First-principles data

Task: estimate the HSE06 result for InWN₃ in Pmc2₁, no. 26 (+3% biaxial strain in the (001) plane).
Answer: theoretical band gap 1.98 eV

Task: estimate the LDA (VWN) result for Mg₂HgCdTe₄ in P3m1, no. 156.
Answer: theoretical band gap 0.43 eV

Task: estimate the HSE06 result for PbNbO3 in Pm-3m.
Answer: density of states within about 0.2 eV of the Fermi level 0.306 states/eV per atom

Q: What does r2SCAN give for Mg₂Hg₂SSe₃ in P3m1, no. 156 (on the lattice of Mg2Cd2SSe3)?
A: The bulk modulus is 55 GPa.